First-principles data

one-shot HSE06 on r²SCAN+rVV10 orbitals and geometries gives a freestanding (001)-oriented Hf0.5Zr0.5O2 thin film 6 cation layers thick, cut from the ferroelectric orthorhombic Pca2_1 phase (c-axis polarization, Hf and Zr occupying alternate planes, 1×2 lateral cell, adsorbed F⁻ on the positive face and F on O sites on the negative face, each at a coverage of 3 per 53 Å²) (remark: not checked against measurements; includes the effect of the field from its faces' net charge; it may have no barrier to the lower form; rough, as the bare film leaves this phase; only metastable) a reaction energy per pair of surface charges added to the bare film, consuming HF and releasing H2O (negative = favorable) of -1.961 eV.

HISS + one-dimensional multiphonon theory with HSE06 coupling gives a vacancy of Si next to interstitial O in 4H-SiC (space group P63mc) (on the hexagonal site of Si, net spin 1 μB at charge +1 and 0 μB at charge 0) (remark: the same atoms are lower as another defect; the spin is unsure; may be a broken-symmetry spin state; the carrier changes its orbital on the way; from an extrapolated curve; such values missed their lab check badly, and real capture can be far faster) a direct multiphonon hole capture cross-section at room temperature, charge state 0 of 1.9e-15 cm².

HSE predicts that an arsenic vacancy with N added, close to the interface between Al2O3 and As-terminated GaAs(001) (at a depth of 0.7 Å in GaAs, measured from interface 1 between its upper As-terminated (001) face and Al2O3) (remark: one site in one model; this method missed its lab check) has an isotropic part of the 75As hyperfine tensor at the atom with the largest spin, charge state +1 of 77.3 MHz.

r²SCAN + SOC + Boltzmann transport with a constant relaxation time predicts that Nb7B4C4 (space group Immm, No. 71) (r2SCAN-relaxed structure, a < b < c) (remark: the same calculation in r2SCAN missed its lab check on Hall coefficients for a constant mean free path; so anisotropic that a polycrystal's value can lie far from the mean) has an initial slope dρ_H/dB of the ordinary Hall resistivity for B ∥ a at 295 K (negative if electron-like) of -5.54 ×10⁻¹⁰ m³/C, an ordinary Hall coefficient for B ∥ b and ω_cτ ≪ 1 at 295 K (R_H < 0 for electrons) of -6.12 ×10⁻¹⁰ m³/C, a low-field ordinary Hall coefficient R_H at 295 K for B ∥ c of -4.36 ×10⁻¹⁰ m³/C and a direction-averaged ordinary low-field Hall coefficient R_H at 295 K (negative for electrons) of -5.34 ×10⁻¹⁰ m³/C.

rev-vdW-DF2 gives scission of surface-bound CNH into surface-bound NH and a carbon adatom on the Al termination of Ni2Al3(10-11) (remark: not checked against measurements) a reaction energy relative to isolated adsorbed species, without coadsorbate interactions of -1.60 eV.

rev-vdW-DF2//r²SCAN+rVV10 gives the etch step (*Si)2(*SiCl)SnCl + Cl2(g) → (*Si)2SnCl2 + *SiCl2 (Cl2 breaking the Sn-Si dimer bond; Sn in place of the reacting Si atom) on dimerized Si(100)-(2×1) with one terminal Si-Cl bond per dimer atom (cell area 1.18 nm²) (remark: r2SCAN+rVV10 missed its lab check on barriers; a lower path may exist; a spin crossing wasn't calculated; a state is metallic, and so sensitive to the k-mesh; its electronic state is in doubt; other bonds change too; the product isn't quite the equation's) an E_a,rev of 2.51 eV.

rev-vdW-DF2 predicts that the reaction Rh(hfac)(CO)2(g) + 3/8 Al(CH3)3(g) → Rh(s) + 3/8 Al(hfac)(CH3)2(g) + 1/2 Hhfac(g) + 3/8 CH2CF2(g) + 9/4 CO(g) (Hhfac: hexafluoroacetylacetone (enol), hfac: hexafluoroacetylacetonate) (remark: this method missed its lab check, putting depositions too far uphill) has a ΔE_rxn (electronic) of 1.06 eV, a reaction free energy at 200 °C with each gas at 1 bar of -0.56 eV, a reaction free energy at 300 °C with each gas at 1 bar of -0.87 eV and a reaction free energy at 400 °C with each gas at 1 bar of -1.18 eV.

r²SCAN predicts that an unsaturated bond on a Ga atom bonded to three N atoms, close to the interface of SiO2 on the polar faces of GaN (0.7 Å into the GaN from interface 1, the Ga face, (0001), of GaN against SiO2, total charge 0, reaction: Ga• + HF → Ga-F + H) (remark: one path at one site in one model; may include a change elsewhere in the stack; not checked against measurements) has a ΔE(∞), reactants and products each at infinite separation of 0.53 eV.

DFT-LDA gives m-Hf0.5Zr0.5O2 (space group P21/c) with substitutional La at 6.25% and Gd at 6.25% of cation sites plus charge-compensating vacancies at 3.12% of O sites (no applied stress, one SQS realization with cell contents Hf14Zr14La2Gd2O62) a direction-averaged clamped-strain static permittivity of 19.4, a lowest principal clamped static permittivity ε^S of 16.5, an intermediate principal static dielectric constant (strain-clamped) of 20.3 and a largest principal low-frequency dielectric constant, clamped (fixed strain) of 21.2.

PBE0-D3(BJ) on r²SCAN+rVV10 geometries predicts that the reaction Si-O + HBr → Si-Br + H-O of one molecule with one Si-O bond in amorphous SiO2 with one OH group to six Si (modelled as Si36O75H6) (at one 1.63 Å bond picked for a low transition state, with the attacked Si bonded to 4 O, and the leaving O to 2 Si at an angle of 136° to the bond) (remark: barely checked against measurements; the glass is a bond-switching model; probably about 0.2 eV too low, to judge by coupled cluster on molecules) has an energy of the transition state with respect to the separated reactants (free molecule and glass) of 0.69 eV and an activation energy relative to the molecule's lowest-energy state next to the bond of 0.94 eV.

r²SCAN gives the He–vacancy complex in Ta (space group Im-3m, No. 229) (He coordinated by 14 Ta) a closest He-Ta contact of 2.82 angstrom and a He–vacancy distance (vacancy on the nearest ideal Ta site) of 0.00 angstrom.

HISS gives an O vacancy with added H near the interface of Al-doped HfO2/SiO2 on Si(001) (0.5 Å into the amorphous SiO2 from interface 2, the first interface of SiO2 with HfO2) (remark: one site in one model; shallow levels aren't counted; the passivant doesn't stay bonded at the defect; includes a wider rearrangement of the stack) a thermodynamically stable charge state with the Fermi level at the Si valence band maximum of 1 e and a thermodynamically stable charge state for E_F at the Si CBM of -1 e.

r²SCAN+rVV10 gives a surface Cu atom (bonded to 9 Cu, and to F of the adsorbate; 0.1 Å above the adsorbate-free surface's top heavy atom; one of 7 alike) beside the adsorbed product of the step MoF6 → MoF5* + F* on clean (111) surface of copper (coverage = 1.14/nm2) (remark: may be in another magnetic state; the product may have lower forms) a lower end of the Cu–Cu bond-length range of 2.50 angstrom, a Cu-Cu bond length (max) of 2.59 angstrom and a d(Cu–F_ads) of 2.09 angstrom.

ωB97X-D3(BJ) gives the transition state of the gas-phase reaction Hf(CH3O)(MeCp)2(CH3) + cyclo[CH2SiH2CH2SiH2] → Hf(CH2SiH2CH2SiH2(cyclo[CHCHCHCHC(CH3)]))(CH3O)(MeCp)(CH3) (singlet path; second reactant: a molecular model of a carbosilane ring of two Si; surface modeled: a low-k organosilicate) (remark: another of the model's groups binds in the highest saddle, which may lie too low) an imaginary frequency ν‡ (absolute value) of 195 cm-1, a r(Hf–Si) for the extra bond linking the two reactants of 2.98 angstrom, a Mayer bond order (MBO) of the additional Hf–Si bond linking the reactants of 0.26, a r(Hf–H) for the extra bond linking the two reactants of 2.17 angstrom, a Mayer bond order (MBO) of the additional Hf–H bond linking the reactants of 0.20 and a r(C–Si) for the extra bond linking the two reactants of 2.52 angstrom.

r²SCAN gives an O atom (bonded to 2 Ga at 1.77 to 1.80 Å) in amorphous ternary oxide containing gallium and zinc in a mole ratio of 5 to 1 (melt-quench model no. 7, without defects) (remark: such values missed their lab check; a learned potential made the glass) a ¹⁷O C_Q of -4.80 MHz and an EFG asymmetry parameter η of 0.75.

r²SCAN+rVV10 gives a shorted capacitor of polar (Pca21) HfO2 (111) between Ru(0001) electrodes (6 cation planes thick, hcp Ru strained to fit the film, abrupt single-domain model, polarization counted from cubic fluorite, with 1/2 O removed and 1/2 F added for each outermost cation at its top interface, polarized away from the top interface, at the interface that the polarization points toward) (remark: not checked against measurements) a density of atomic contacts across the interface between film-side O and electrode-side Ru of 6.7 per nm², a d_min(O_film–Ru_electrode) of 2.04 angstrom, a ⟨d⟩ of O(film)–Ru(electrode) contacts of 2.10 angstrom, a density of atomic contacts across the interface between film-side Hf and electrode-side Ru of 31.2 per nm², a d_min(Hf_film–Ru_electrode) of 2.95 angstrom and a ⟨d⟩ of Hf(film)–Ru(electrode) contacts of 3.34 angstrom.